Calculations on orthorhombic Cs2AuAs (space group Cmcm) (P = 2 GPa) with hybrid DFT (HSE06) yield a theoretical Eg^dir of 1.474 eV.

Calculations on cubic Mn2CoGa (space group F-43m) (+3.6% equibiaxial strain in (001), other strain components zero) with PBEsol+SOC yield a near-Fermi-level density of states (DOS, window half-width ≈ 0.2 eV) of 0.773 states/eV per atom, a highest spin moment of any atom of 3.397 μB and a largest magnitude of the atomic orbital moment μL of 0.063 μB.

Calculations on tetragonal Lu2AsPO8 (space group I-4m2) with DFT (PBEsol) yield a conduction-band effective mass of 0.55 m_0.

With hybrid DFT (HSE06), we obtain for triclinic Mg5ZnTe2SSe3 (space group P1) (remark: doubtful: it includes the strain energy of another functional's geometry) an E_mix (ref. Mg5ZnS3Se3 and Mg5ZnTe3Se3, both R3) of 0.872 meV per atom.

With hybrid DFT (HSE06), we obtain for orthorhombic NbWB (space group Cmcm) a near-Fermi-level density of states (DOS, window half-width ≈ 0.2 eV) of 0.245 states/eV per atom.

With DFT (PBEsol), we obtain for monoclinic CdN6 (space group C2) an average volume per atom of 15 Å³/atom.

Calculations on tetragonal Cs2SnCl5I (space group I4mm) with AM05 yield a theoretical Eg^dir of 1.473 eV.

When Zn2SiO4 (R-3) is measured, the formation enthalpy is -1636.7 kJ/mol (298 K). Calculations on tetragonal Zn2SiO4 (space group I-42m) with AM05 yield a heat of formation of -2.1 eV/atom.

Calculations on rhombohedral In2Al2P3Sb (space group R3m) (+2% equibiaxial strain in (11-20), other strain components zero) with r2SCAN+SOC yield an E_strain of 10.03 meV per atom and an average of the two in-plane principal stresses (tension taken as positive) of 3.058 GPa.

Calculations on rhombohedral Ga3Al2P2Sb3 (space group R3m) (+6.75% [11-20]/[1-100] shear strain) with PET-OMat-S (machine-learned potential) yield an E_strain of 12.68 meV per atom and a shear stress τ of 2.312 GPa.

With SevenNet-0 (machine-learned potential), we obtain for HfTi2GeC4 (space group P3m1) (remark: doubtful: it relaxed to a cell whose proportions differ from the given one's by over 8%) a lowest zone-centre optic mode frequency (negative when imaginary) of 86.05 cm-1.

Calculations on θ-Al2O3 (space group C2/m) (+0.8% uniaxial strain along [100]) with PET-OMAD-S (machine-learned potential) yield an E_strain of 0.355 meV per atom and an applied uniaxial stress (σ > 0 for tension) of 1.477 GPa.